Task: estimate the r2SCAN meta-GGA result for the LiMgAuSn(100) surface (F$\bar{4}$3m) (terminated by a half layer of MgSn, with LiAu beneath).
Answer: displacement of surface magnesium atoms away from the middle of the slab -0.36 Å and displacement of surface tin atoms away from the middle of the slab -0.05 Å

Q: What does r²SCAN+rVV10 give for the Ba$_2$ZnAsN(001) surface (P2$_1$/m) (Ba-terminated, with As beneath, from the bulk band edges)?
A: The electron affinity χ is 1.59 eV.

Task: estimate the r2SCAN meta-GGA result for the (100) surface of CaMg4Ag (Pmma) (ending in Mg over Mg and Mg).
Answer: work function 3.58 eV

Task: estimate the r²SCAN+rVV10 result for the Ba$_2$Pd$_3$AuSb$_4$(100) surface (P$\bar{4}$m2) (BaPdAuSb$_2$-terminated, with BaPd$_2$Sb$_2$ beneath).
Answer: work function 3.89 eV

Task: estimate the PBE0 result for the Y–Mg complex ($\mathrm{Y_{Hf}}$–$\mathrm{Mg_{Hf}}$) in m-hafnium(IV) oxide (remark: the host may rearrange around Mg_Hf–Y_Hf(+1)).
Answer: transition level ε(+/0) measured from the VBM 1.06 eV

Task: estimate the r2SCAN meta-GGA result for the (100) surface of Nb2Se (C2/m) (ending in Se over 2 Nb).
Answer: surface energy per unit area 0.96 J/m2

Q: What does r²SCAN+rVV10 with HSE06 band edges give for a Se antisite on the S site ($\mathrm{Se_{S}}$) in GeSeS (P2$_1$/c) (under the most favorable growth conditions for the defect)?
A: The formation energy with the Fermi level at midgap is 0.02 eV.

Q: What does HSE06 hybrid DFT give for Ca on Zr's site next to Sc on Zr's site in monoclinic ZrO2 (P21/c) (remark: the host may rearrange around Ca_Zr–Sc_Zr(0); the host may rearrange around Ca_Zr–Sc_Zr(-1))?
A: The transition level ε(0/−) measured from the VBM is 1.00 eV and the transition level ε(0/−) measured down from the CBM is 4.21 eV.

Q: What does r²SCAN with HSE06 band edges give for a vacancy on the Li sublattice ($\mathrm{V_{Li}}$) in Li$_8$N$_2$Te (I4$_1$md) (16c site (0.19, 0.25, 0.55), most favorable growth conditions for this defect) (remark: further charges may be stable)?
A: The formation energy with the Fermi level at midgap is 0.10 eV.

Task: estimate the r²SCAN with HSE06 band edges result for a Mg atom occupying an Al lattice site ($\mathrm{Mg_{Al}}$) in ScAl$_3$N$_4$ (Cm) (at (0.24, 0, 0.9) on Wyckoff site 2a, growth optimized to form this defect).
Answer: defect formation energy ΔH$_D$,q (q = +1, E$_F$ = E$_V$) 2.53 eV, defect formation energy ΔH$_D$,q (q = 0, E$_F$ = E$_V$) 1.66 eV and defect formation energy ΔH$_D$,q (q = -1, E$_F$ = E$_V$) 2.76 eV

Task: estimate the r²SCAN with HSE06 band edges result for interstitial O in pseudowollastonite-type BaGeO3 (C2/c).
Answer: spectral width of the emission at T = 300 K (e⁻ capture, initial q = +1) 0.78 eV

Q: What does HSE06 hybrid DFT give for a Li atom occupying a Cd lattice site ($\mathrm{Li_{Cd}}$) in MgCd$_7$O$_8$ (P3m1) (1b site (1/3, 2/3, 0.49)) (remark: further charges may be stable)?
A: The transition level ε(+/−) measured from the VBM is 0.40 eV and the transition level ε(+/−) measured down from the CBM is 1.05 eV.

Q: What does r²SCAN+rVV10 give for rhombohedral K2CeI6 (No. 148)?
A: The energy per unit area required to peel a layer from the bulk is 10.7 meV Å⁻², the energy per atom required to isolate a layer from the bulk is 71 meV atom⁻¹ and the single-layer ionisation potential is 6.83 eV.

Q: What does r2SCAN meta-GGA give for the (20-1) surface of Y2IrSi2 (C2/m) (ending in Y over YSi)?
A: The isotropic part of the surface stress tensor (positive for tension) is 1.8 N/m.

Q: What does HSE06 hybrid DFT give for a Pb atom occupying a Bi lattice site ($\mathrm{Pb_{Bi}}$) in La$_4$Bi$_2$S$_9$ (Pnma) (Wyckoff site 4c, atomic coordinates 0.43, 0.25, 0.44)?
A: The transition level ε(+/−) measured from the VBM is 0.37 eV and the transition level ε(+/−) measured down from the CBM is 1.33 eV.

Task: estimate the r2SCAN meta-GGA result for the (001) surface of BeGeAs2 (I-42d) (ending in half a plane of As over BeGe).
Answer: E$_{CBM}$ − E$_{SS}$ (lowest unoccupied surface state) 0.43 eV and isotropic part of the surface stress tensor (positive for tension) 0.8 N/m